DFT results

AlMg2Si2 (space group Immm), -1.6% uniaxial strain parallel to [010] by r2SCAN => V/N 17.7 Å3/atom
NiCuYBaO5 (space group P4mm) by r2SCAN-L => reflectance R at λ = 589 nm 43.24 %, refractive index at 589 nm 1.243, Im(ñ) at 589 nm 1.931, refractive index at 193 nm 2.037, Im(ñ) at 193 nm 0.617
Zn4NiY (space group F-43m) by r2SCAN => ρ 7.226 g/cc, mean nearest-neighbor separation 2.684 angstrom, lattice parameter along the a axis 7.218 angstrom, ⟨d⟩ from the Ni site to its 16 NNs 3.024 angstrom
D019 SnTi3 (space group P63/mmc) by r2SCAN => density of states within about 0.2 eV of the Fermi energy 1.007 states/eV per atom